Relaxed structures from a DFT study of these cases:
- an O vacancy with added H and F near the interface of orthorhombic Hf0.5Zr0.5O2(100) on amorphous SiO2
- an O vacancy near the interface of orthorhombic Hf0.5Zr0.5O2(100) on amorphous SiO2

They can include metastable forms and reference structures, such as a clean host or a free molecule. Learned potentials proposed many of the starting structures, and made any amorphous part.

A periodic cell (FHHf25O173Si37Zr25, charge -2), relaxed in r2SCAN:
262
Lattice="11.3069 0 0 0.0483 11.343 0 0 0 25.8547" pbc="T T T"
O 9.688 7.991 0.024
O 11.194 10.258 0.03
O 6.739 1.046 0.133
O 2.883 6 0.177
O 4.947 7.629 0.228
O 7.264 8.832 0.245
O 9.314 1.859 0.257
O 0.349 6.783 0.324
O 4.891 4.114 0.381
O 2.449 10.919 0.383
Zr 9.111 4.118 0.944
Zr 2.414 1.843 0.972
Hf 1.093 4.974 0.977
Hf 3.56 9.313 1.108
Zr 11.296 8.605 1.214
Zr 4.65 5.822 1.319
Zr 6.841 10.685 1.288
Hf 10.463 0.609 1.449
Hf 5.909 2.767 1.352
Hf 8.228 7.392 1.415
O 8.807 10.737 1.73
O 4.253 1.587 1.766
O 10.921 3.664 1.809
O 6.603 6.189 1.847
O 1.866 8.431 1.877
O 7.688 3.309 2.415
O 2.027 3.411 2.425
O 5.313 10.076 2.406
O 0.943 1.086 2.471
O 8.91 5.596 2.56
O 9.911 7.921 2.574
O 6.487 1.012 2.723
O 3.196 5.58 2.671
O 4.161 7.904 2.66
O 11.04 10.237 2.686
O 0.692 6.109 2.926
O 5.278 4.029 2.977
O 7.478 8.687 2.951
O 3.005 10.703 3.021
O 9.782 1.613 3.104
Zr 4.603 0.507 3.634
Zr 0.256 2.849 3.632
Zr 2.424 7.323 3.646
Zr 7.065 5.111 3.654
Zr 9.271 9.696 3.742
Hf 7.942 1.806 4.028
Hf 3.421 4.072 4.029
Hf 10.299 6.297 4.027
Hf 5.647 8.583 3.977
Hf 1.255 10.879 4.003
O 3.469 1.98 4.435
O 10.32 4.233 4.501
O 5.811 6.526 4.454
O 1.226 8.792 4.484
O 8.074 11.096 4.514
O 5.049 10.331 5.035
O 0.494 1.286 5.066
O 7.284 3.55 5.059
O 2.739 5.808 5.133
O 9.562 8.093 5.067
O 1.663 3.562 5.21
O 8.467 5.834 5.207
O 6.167 1.292 5.3
O 3.929 8.079 5.251
O 10.712 10.389 5.275
O 4.68 4.237 5.7
O 0.178 6.514 5.71
O 6.957 8.796 5.667
O 2.459 11.071 5.718
O 9.157 1.993 5.754
Zr 2.286 1.805 6.301
Zr 9.099 4.074 6.305
Zr 4.565 6.338 6.291
Zr 0.064 8.631 6.29
Zr 6.84 10.882 6.296
Hf 8.111 7.411 6.608
Hf 3.622 9.662 6.628
Hf 10.36 0.626 6.653
Hf 5.848 2.862 6.657
Hf 1.348 5.121 6.672
O 4.149 1.704 7.139
O 6.433 6.218 7.097
O 1.923 8.51 7.106
O 10.948 3.949 7.158
O 8.691 10.805 7.159
O 0.83 1.12 7.689
O 7.619 3.412 7.725
O 3.138 5.633 7.706
O 9.885 7.943 7.658
O 5.382 10.203 7.657
O 8.785 5.671 7.841
O 11.051 10.211 7.849
O 6.528 1.114 7.939
O 1.999 3.376 7.897
O 4.267 7.954 7.868
O 0.73 6.268 8.339
O 7.494 8.557 8.329
O 9.737 1.733 8.416
O 5.227 3.945 8.395
O 3.018 10.794 8.366
Zr 4.711 0.622 8.928
Zr 6.933 5.211 8.918
Zr 2.479 7.429 8.891
Zr 9.219 9.72 8.883
Zr 0.172 2.871 8.974
Hf 10.191 6.403 9.207
Hf 1.196 10.87 9.236
Hf 7.89 1.936 9.331
Hf 3.407 4.064 9.316
Hf 5.68 8.674 9.293
O 5.665 6.591 9.696
O 1.205 8.795 9.66
O 10.291 4.348 9.824
O 3.488 1.956 9.885
O 8.261 11.267 9.999
O 0.529 1.247 10.311
O 2.706 5.831 10.264
O 9.576 8.145 10.252
O 5.109 10.434 10.253
O 7.239 3.711 10.429
O 8.396 5.981 10.429
O 10.673 10.376 10.385
O 1.62 3.566 10.549
O 6.127 1.454 10.607
O 3.873 8.201 10.586
O 4.618 4.277 11.047
O 11.327 6.558 11.02
O 6.964 8.908 10.958
O 9.08 2.187 11.061
O 2.3 10.864 11.117
Zr 0.122 8.664 11.442
Zr 2.253 1.647 11.502
Zr 9.014 4.25 11.508
Zr 4.428 6.39 11.466
Zr 6.647 10.947 11.646
Hf 9.781 0.378 11.658
Hf 1.194 5.198 11.85
Hf 8.227 7.566 11.86
Hf 5.897 3.064 12.107
O 6.376 6.339 12.184
O 1.8 8.291 12.344
Hf 3.341 9.529 12.297
O 10.91 3.819 12.427
O 8.367 10.902 12.587
H 0.703 1.339 12.828
O 2.934 5.832 12.83
O 9.873 8.292 12.892
O 3.49 1.007 12.993
O 8.813 5.824 13.022
O 10.966 10.492 12.97
O 6.099 1.271 13.129
O 5.157 10.389 13.117
O 1.9 3.274 13.174
O 4.607 7.715 13.225
O 7.46 3.817 13.252
F 10.007 1.729 13.377
Si 0.201 2.653 13.39
O 4.536 3.458 13.588
Si 6.097 7.207 13.594
O 7.282 8.256 13.57
Si 4.809 0.518 13.796
O 0.709 5.843 13.755
Si 10.32 9.409 14.005
Si 7.837 5.158 14.159
O 2.732 9.881 14.207
Si 3.113 3.512 14.325
Si 2.183 6.116 14.311
O 6.506 6.005 14.656
O 0.28 8.832 14.821
O 0.179 2.78 14.975
O 2.814 4.876 15.149
O 9.192 9.667 15.15
O 2.441 7.432 15.194
Si 1.862 8.95 15.172
O 4.807 0.697 15.428
O 2.887 2.361 15.459
O 8.73 4.981 15.503
O 0.41 0.315 16.032
Si 11.22 1.835 16.235
Si 4.128 1.869 16.351
O 9.557 7.368 16.439
O 9.621 1.748 16.523
O 5.084 3.186 16.55
Si 9.233 8.958 16.615
Si 9.448 5.779 16.722
O 1.788 9.529 16.718
O 10.837 5.01 17.079
Si 0.567 10.488 17.167
O 7.529 3.087 17.326
O 7.804 9.133 17.425
O 10.454 9.698 17.413
O 0.627 2.627 17.457
Si 8.771 2.205 17.812
Si 6.071 3.591 17.76
O 3.692 1.436 17.867
O 8.665 5.609 18.117
Si 11.119 3.828 18.169
O 6.128 5.166 18.173
O 0.875 11.307 18.537
O 8.205 0.907 18.582
O 9.754 3.12 18.734
Si 7.099 8.925 18.893
Si 7.371 5.827 19.019
O 5.601 2.743 19.057
O 5.482 9.064 19.181
Si 4.27 1.866 19.335
O 7.336 7.398 19.332
O 0.675 4.37 19.391
O 1.332 6.928 19.726
Si 8.474 0.092 19.947
O 7.804 9.992 19.886
Si 0.329 10.951 20.011
O 4.7 0.537 20.124
O 0.549 9.372 20.126
O 10.084 11.255 20.173
O 3.324 2.685 20.388
O 7.508 5.076 20.438
Si 1.193 5.468 20.415
O 3.105 8.789 20.434
Si 1.581 8.262 20.615
Si 4.717 8.817 20.614
O 2.656 5.112 20.963
O 1.026 0.45 21.149
O 7.944 0.967 21.175
O 5.109 4.382 21.204
Si 3.601 3.915 21.447
O 5.192 7.457 21.357
Si 4.706 0.179 21.71
Si 6.608 4.642 21.706
O 0.199 5.562 21.69
O 5.128 9.961 21.691
O 1.124 7.96 22.142
O 7.244 3.289 22.29
O 3.285 0.403 22.379
Si 7.25 1.69 22.413
O 5.752 1.097 22.527
Si 1.717 0.661 22.582
O 6.52 5.799 22.836
Si 0.48 6.646 22.871
Si 5.465 7.033 22.906
O 3.419 3.661 23.039
O 1.426 2.15 23.145
O 4.094 6.663 23.654
O 10.419 6.805 23.701
O 1.239 10.931 23.682
O 8.102 1.384 23.756
O 6.158 8.239 23.751
O 1.636 6.199 23.881
Si 2.534 2.855 24.15
Si 2.846 6.944 24.695
O 3.321 1.723 24.965
O 2.676 8.477 25.161
Si 7.934 1.886 25.27
Si 10.197 6.451 25.291
Si 5.872 8.672 25.271
Si 1.144 11.097 25.277
O 1.885 3.591 25.487
O 10.693 4.804 25.522
O 7.445 3.391 25.615
O 5.197 10.096 25.646
O 0.595 1.224 25.786
O 8.642 5.902 25.802

A periodic cell (FHHf25O173Si37Zr25), relaxed in r2SCAN:
262
Lattice="11.3069 0 0 0.0483 11.343 0 0 0 25.8547" pbc="T T T"
O 9.684 8.012 0.015
O 11.191 10.287 0.032
O 6.739 1.071 0.135
O 2.875 6.017 0.201
O 4.941 7.653 0.228
O 7.259 8.842 0.243
O 9.312 1.882 0.261
O 0.327 6.786 0.343
O 4.888 4.126 0.392
O 2.452 10.93 0.376
Zr 2.431 1.856 0.948
Zr 9.112 4.129 0.933
Hf 1.086 4.972 0.932
Hf 3.56 9.308 1.063
Zr 11.299 8.626 1.193
Hf 5.923 2.784 1.345
Zr 4.656 5.841 1.306
Zr 6.842 10.703 1.259
Hf 10.47 0.626 1.432
Hf 8.236 7.416 1.405
O 8.806 10.746 1.731
O 4.264 1.603 1.766
O 10.916 3.689 1.815
O 6.604 6.212 1.856
O 1.864 8.458 1.886
O 7.699 3.332 2.415
O 2.036 3.436 2.424
O 5.33 10.1 2.397
O 0.947 1.107 2.46
O 8.905 5.622 2.578
O 9.923 7.94 2.566
O 6.5 1.034 2.729
O 3.238 5.606 2.693
O 4.165 7.939 2.66
O 11.045 10.253 2.687
O 0.716 6.125 2.942
O 5.301 4.037 2.993
O 7.493 8.691 2.963
O 3.02 10.738 3.027
O 9.794 1.63 3.104
Zr 4.612 0.525 3.614
Zr 0.273 2.871 3.612
Zr 7.07 5.132 3.648
Zr 2.428 7.343 3.623
Zr 9.281 9.712 3.725
Hf 7.959 1.828 4.013
Hf 3.44 4.094 4.025
Hf 10.317 6.315 4.013
Hf 5.657 8.608 3.958
Hf 1.268 10.902 3.983
O 3.498 2 4.447
O 10.335 4.25 4.507
O 5.83 6.547 4.463
O 1.249 8.813 4.5
O 8.101 11.116 4.521
O 0.515 1.304 5.039
O 5.072 10.353 5.026
O 7.307 3.572 5.055
O 2.759 5.834 5.141
O 9.58 8.111 5.062
O 1.686 3.576 5.223
O 8.479 5.847 5.22
O 6.188 1.311 5.317
O 3.951 8.1 5.261
O 10.722 10.403 5.279
O 4.7 4.272 5.707
O 0.188 6.538 5.72
O 6.974 8.826 5.67
O 2.477 11.1 5.717
O 9.173 2.027 5.759
Zr 2.314 1.822 6.287
Zr 9.122 4.101 6.299
Zr 4.583 6.371 6.285
Zr 0.085 8.652 6.279
Zr 6.867 10.903 6.282
Hf 10.378 0.652 6.622
Hf 5.877 2.898 6.648
Hf 8.137 7.447 6.597
Hf 3.651 9.697 6.613
Hf 1.375 5.158 6.661
O 6.442 6.259 7.106
O 1.935 8.566 7.127
O 4.158 1.75 7.166
O 10.965 3.988 7.159
O 8.691 10.849 7.184
O 0.838 1.155 7.625
O 5.409 10.249 7.65
O 7.642 3.447 7.717
O 3.161 5.678 7.708
O 9.905 7.978 7.656
O 8.793 5.71 7.848
O 11.053 10.243 7.847
O 2.02 3.409 7.917
O 4.279 8.002 7.869
O 6.554 1.16 7.956
O 0.759 6.283 8.347
O 7.524 8.588 8.333
O 9.785 1.762 8.427
O 5.26 3.979 8.396
O 3.06 10.842 8.371
Zr 4.769 0.652 8.927
Zr 6.943 5.249 8.914
Zr 2.502 7.476 8.904
Zr 9.247 9.756 8.897
Zr 0.202 2.908 8.953
Hf 10.22 6.447 9.199
Hf 1.224 10.877 9.192
Hf 7.943 1.951 9.336
Hf 3.44 4.122 9.319
Hf 5.704 8.71 9.291
O 5.687 6.631 9.685
O 1.193 8.805 9.659
O 10.32 4.378 9.825
O 3.605 2.016 9.973
O 8.308 11.292 10.026
O 0.681 1.288 10.177
O 5.151 10.482 10.243
O 2.725 5.872 10.26
O 9.603 8.183 10.252
O 7.301 3.718 10.399
O 8.412 5.998 10.41
O 10.713 10.437 10.409
O 6.189 1.475 10.601
O 1.657 3.581 10.567
O 3.892 8.252 10.567
O 4.671 4.348 11.024
O 11.326 6.568 11.03
O 6.998 8.947 10.958
O 9.151 2.207 11.097
O 2.276 10.883 11.098
Zr 2.311 1.638 11.47
Zr 9.028 4.29 11.491
Zr 4.428 6.452 11.476
Zr 0.134 8.697 11.472
Hf 9.829 0.395 11.727
Zr 6.683 10.964 11.663
Hf 1.2 5.217 11.858
Hf 8.227 7.573 11.861
Hf 5.879 3.062 12.08
O 6.378 6.387 12.165
O 1.834 8.312 12.31
O 10.88 3.9 12.44
Hf 3.343 9.605 12.36
O 8.383 11.013 12.646
F 0.507 1.26 12.683
O 2.962 5.799 12.828
O 9.89 8.198 12.902
O 3.467 0.798 12.957
O 8.785 5.792 13.003
O 10.921 10.38 12.998
O 6.067 1.271 13.101
O 5.234 10.345 13.139
O 1.787 3.147 13.172
O 7.411 3.813 13.226
O 4.607 7.735 13.227
H 9.921 1.988 13.416
Si 11.298 2.7 13.453
O 4.39 3.304 13.459
Si 6.101 7.231 13.596
O 7.302 8.262 13.57
Si 4.827 0.473 13.803
O 0.739 5.826 13.759
Si 10.326 9.287 14.052
Si 7.806 5.142 14.154
Si 3.019 3.391 14.303
Si 2.22 6.056 14.323
O 2.732 9.827 14.252
O 6.481 6.002 14.632
O 0.31 8.716 14.822
O 0.145 2.711 15.029
O 2.798 4.769 15.12
O 2.498 7.361 15.209
Si 1.88 8.866 15.212
O 9.206 9.587 15.176
O 4.818 0.667 15.42
O 2.848 2.249 15.443
O 8.704 4.95 15.482
O 0.4 0.243 16.064
Si 11.185 1.751 16.291
Si 4.106 1.822 16.352
O 9.554 7.31 16.443
O 9.582 1.65 16.542
O 5.029 3.165 16.516
Si 9.426 5.723 16.727
Si 9.232 8.895 16.656
O 1.792 9.447 16.742
O 10.799 4.924 17.063
Si 0.579 10.414 17.2
O 7.483 3.048 17.256
O 7.802 9.086 17.446
O 10.467 9.624 17.437
O 0.577 2.55 17.511
Si 6.036 3.572 17.719
Si 8.696 2.152 17.798
O 3.684 1.384 17.862
O 6.107 5.144 18.133
O 8.638 5.565 18.114
Si 11.054 3.767 18.189
O 8.081 0.885 18.582
O 0.927 11.217 18.562
O 9.674 3.069 18.724
Si 7.078 8.889 18.913
O 5.574 2.736 19.024
Si 7.339 5.79 19.01
O 5.461 9.042 19.183
Si 4.262 1.842 19.326
O 7.305 7.357 19.338
O 0.584 4.339 19.412
O 1.241 6.909 19.727
Si 8.43 0.071 19.932
O 7.787 9.956 19.903
Si 0.296 10.928 20.019
O 4.726 0.535 20.132
O 10.056 11.281 20.059
O 0.474 9.352 20.219
O 3.298 2.661 20.362
O 7.475 5.028 20.421
Si 1.133 5.443 20.412
O 3.058 8.754 20.379
Si 1.54 8.235 20.616
Si 4.666 8.79 20.598
O 2.612 5.093 20.922
O 0.956 0.458 21.159
O 7.945 0.932 21.189
O 5.07 4.377 21.171
Si 3.565 3.903 21.406
O 5.141 7.434 21.352
Si 4.686 0.157 21.711
Si 6.567 4.612 21.688
O 0.177 5.526 21.718
O 5.044 9.927 21.693
O 1.168 7.907 22.163
O 3.257 0.437 22.35
O 7.178 3.253 22.285
Si 7.23 1.655 22.411
Si 1.688 0.667 22.565
O 5.753 1.022 22.56
O 6.485 5.771 22.82
Si 0.477 6.616 22.879
Si 5.442 7.014 22.891
O 3.391 3.661 23.007
O 1.394 2.146 23.155
O 4.078 6.66 23.671
O 10.415 6.817 23.704
O 6.154 8.214 23.741
O 1.241 10.929 23.678
O 8.106 1.39 23.756
O 1.609 6.164 23.925
Si 2.52 2.859 24.121
Si 2.827 6.936 24.693
O 3.318 1.74 24.956
O 2.651 8.471 25.17
Si 5.875 8.677 25.247
Si 7.937 1.904 25.257
Si 10.188 6.465 25.283
Si 1.147 11.114 25.264
O 1.884 3.598 25.474
O 10.682 4.808 25.509
O 7.448 3.409 25.618
O 5.204 10.106 25.624
O 0.602 1.241 25.785
O 8.641 5.917 25.817

A periodic cell (FHHf25O173Si37Zr25, charge +2), relaxed in r2SCAN:
262
Lattice="11.3069 0 0 0.0483 11.343 0 0 0 25.8547" pbc="T T T"
O 11.164 10.286 0.019
O 2.858 6.013 0.138
O 6.716 1.086 0.16
O 4.938 7.662 0.211
O 7.257 8.848 0.25
O 9.292 1.91 0.321
O 0.334 6.777 0.286
O 4.85 4.113 0.41
O 2.426 10.915 0.351
Zr 2.414 1.843 0.937
Zr 9.108 4.129 0.938
Hf 1.081 4.974 0.911
Hf 3.54 9.283 0.991
Zr 11.284 8.607 1.149
Zr 6.817 10.701 1.244
Zr 4.627 5.852 1.266
Hf 10.459 0.613 1.419
Hf 5.901 2.785 1.356
Hf 8.226 7.398 1.367
O 8.783 10.744 1.736
O 4.242 1.599 1.78
O 10.916 3.7 1.827
O 6.583 6.194 1.841
O 1.851 8.451 1.86
O 7.681 3.331 2.436
O 5.311 10.097 2.386
O 0.923 1.095 2.451
O 2.023 3.413 2.466
O 9.905 7.932 2.53
O 8.89 5.617 2.575
O 4.155 7.924 2.63
O 6.481 1.029 2.744
O 3.212 5.59 2.663
O 11.032 10.233 2.669
O 0.7 6.141 2.928
O 5.281 4.019 3.024
O 7.479 8.667 2.961
O 3.001 10.742 3.033
O 9.784 1.624 3.113
Zr 4.586 0.518 3.595
Zr 0.254 2.861 3.602
Zr 7.044 5.127 3.624
Zr 2.415 7.335 3.584
Zr 9.253 9.7 3.683
Hf 5.636 8.602 3.924
Hf 7.945 1.824 3.998
Hf 3.421 4.085 4.018
Hf 10.302 6.314 3.986
Hf 1.245 10.889 3.951
O 3.488 1.991 4.478
O 10.328 4.256 4.509
O 5.804 6.541 4.462
O 1.241 8.799 4.491
O 8.093 11.112 4.524
O 0.503 1.284 5.022
O 9.573 8.098 5.042
O 5.059 10.346 5.016
O 7.29 3.571 5.065
O 2.741 5.825 5.135
O 8.45 5.851 5.205
O 3.937 8.098 5.247
O 6.17 1.309 5.348
O 1.684 3.555 5.294
O 10.701 10.383 5.253
O 4.69 4.274 5.729
O 0.168 6.521 5.729
O 6.954 8.822 5.663
O 2.461 11.092 5.721
O 9.161 2.038 5.757
Zr 0.085 8.634 6.245
Zr 2.307 1.784 6.275
Zr 9.089 4.114 6.256
Zr 4.582 6.366 6.254
Zr 6.844 10.889 6.258
Hf 10.352 0.625 6.543
Hf 5.875 2.903 6.642
Hf 8.126 7.451 6.565
Hf 3.646 9.68 6.585
Hf 1.356 5.156 6.667
O 6.439 6.258 7.111
O 1.933 8.56 7.117
O 4.118 1.821 7.223
O 10.929 3.987 7.151
O 8.668 10.854 7.166
O 0.777 1.161 7.596
O 9.884 8 7.645
O 5.381 10.262 7.645
O 7.633 3.457 7.737
O 3.161 5.657 7.713
O 8.807 5.715 7.842
O 11.051 10.245 7.811
O 4.275 8 7.867
O 6.528 1.179 8
O 1.925 3.443 8.11
O 7.512 8.603 8.325
O 9.713 1.734 8.43
O 5.276 3.988 8.438
O 0.752 6.316 8.355
O 3.036 10.869 8.374
Zr 9.232 9.78 8.849
Zr 4.734 0.655 8.932
Zr 0.024 2.868 8.877
Zr 6.972 5.268 8.902
Zr 2.497 7.484 8.887
Hf 1.192 10.917 9.134
Hf 10.213 6.495 9.172
Hf 3.474 4.13 9.27
Hf 5.701 8.722 9.277
Hf 7.87 1.978 9.369
O 1.199 8.84 9.636
O 5.691 6.622 9.692
O 10.406 4.405 9.876
O 3.565 1.962 10.055
O 8.319 11.325 10.057
O 0.746 1.38 10.169
O 9.599 8.253 10.239
O 5.151 10.493 10.238
O 2.728 5.886 10.273
O 10.728 10.497 10.342
O 7.322 3.751 10.435
O 8.437 6.026 10.401
O 3.901 8.232 10.565
O 6.198 1.496 10.666
O 11.232 6.659 11.039
O 6.992 8.969 10.952
O 2.038 3.683 11.13
O 4.645 4.312 11.088
O 9.196 2.261 11.19
O 2.236 10.789 11.184
Zr 0.133 8.774 11.43
Zr 2.322 1.455 11.547
H 2.915 3.885 11.55
Zr 9.051 4.347 11.511
Zr 4.471 6.429 11.461
Hf 9.788 0.394 11.65
Zr 6.662 10.963 11.692
Hf 8.246 7.617 11.849
Hf 1.209 5.552 11.992
Hf 5.907 3.065 12.173
O 6.401 6.413 12.165
O 1.804 8.096 12.254
Hf 3.352 9.426 12.368
O 10.953 4.072 12.513
F 0.246 1.598 12.657
O 8.373 11.069 12.661
O 3.06 5.814 12.944
O 9.895 8.291 12.868
O 8.801 5.849 13.012
O 10.952 10.459 12.954
O 3.458 0.948 13.091
O 5.147 10.373 13.109
O 6.057 1.267 13.169
O 7.465 3.847 13.248
O 4.626 7.774 13.201
Si 0.275 3.034 13.542
O 7.302 8.325 13.544
O 1.865 3.193 13.568
O 4.494 3.393 13.608
Si 6.125 7.27 13.589
Si 4.811 0.469 13.869
O 0.855 5.859 13.938
Si 10.337 9.366 14.033
Si 7.83 5.19 14.177
O 2.677 9.815 14.182
Si 2.366 6.099 14.463
Si 3.201 3.456 14.557
O 6.495 6.053 14.629
O 10.784 2.58 14.802
O 0.31 8.739 14.783
O 9.205 9.656 15.141
Si 1.857 8.918 15.237
O 2.974 4.866 15.312
O 2.563 7.451 15.29
O 4.822 0.59 15.487
O 8.71 4.998 15.502
O 2.941 2.281 15.627
O 0.334 0.274 15.931
Si 10.99 1.725 16.187
O 9.497 7.38 16.428
Si 4.196 1.746 16.485
O 5.141 3.076 16.587
Si 9.191 8.968 16.635
O 9.488 1.48 16.689
Si 9.421 5.797 16.746
O 1.759 9.566 16.726
O 10.831 5.051 17.032
O 0.539 2.672 17.17
Si 0.517 10.517 17.155
O 7.562 3.084 17.39
O 7.766 9.162 17.423
O 10.435 9.692 17.4
Si 6.092 3.563 17.812
Si 8.735 2.155 17.949
O 3.777 1.306 17.982
Si 11.136 3.827 18.072
O 8.664 5.579 18.134
O 6.12 5.146 18.166
O 0.751 0.065 18.474
O 9.823 3.092 18.71
O 8.101 0.961 18.805
Si 7.086 8.912 18.91
Si 7.357 5.805 19.029
O 5.619 2.74 19.114
O 5.482 9.08 19.219
O 0.768 4.323 19.259
O 7.317 7.375 19.295
Si 4.336 1.815 19.441
O 1.333 6.897 19.659
O 7.849 9.914 19.918
O 0.64 9.39 19.982
Si 0.347 10.962 19.97
Si 8.479 0.02 20.059
O 10.104 11.221 20.185
O 4.826 0.529 20.252
Si 1.206 5.427 20.331
O 3.339 2.629 20.441
O 7.503 5.048 20.441
Si 1.58 8.234 20.548
O 3.122 8.714 20.458
Si 4.726 8.779 20.647
O 2.654 5.083 20.927
O 1.075 0.439 21.104
O 5.103 4.372 21.214
O 7.973 0.775 21.363
Si 3.598 3.905 21.446
O 5.242 7.41 21.35
O 0.193 5.513 21.602
Si 6.611 4.588 21.707
Si 4.74 0.123 21.821
O 5.102 9.893 21.771
O 1.032 7.949 22.055
O 7.226 3.208 22.252
O 3.294 0.383 22.431
Si 7.252 1.621 22.487
Si 1.723 0.647 22.553
O 5.773 1.009 22.694
Si 0.443 6.611 22.776
O 6.531 5.727 22.862
Si 5.5 6.981 22.892
O 1.427 2.131 23.138
O 3.408 3.685 23.05
O 4.109 6.661 23.648
O 10.395 6.744 23.646
O 6.21 8.18 23.747
O 1.202 10.928 23.654
O 8.149 1.412 23.824
O 1.612 6.205 23.811
Si 2.526 2.852 24.123
Si 2.821 6.929 24.621
O 3.317 1.737 24.975
O 2.652 8.463 25.127
Si 10.184 6.439 25.235
Si 5.888 8.675 25.227
Si 1.118 11.112 25.237
Si 7.925 1.923 25.304
O 1.87 3.583 25.481
O 10.677 4.789 25.508
O 5.209 10.104 25.598
O 7.421 3.423 25.655
O 0.579 1.236 25.777
O 8.635 5.9 25.801
O 9.677 7.988 25.824
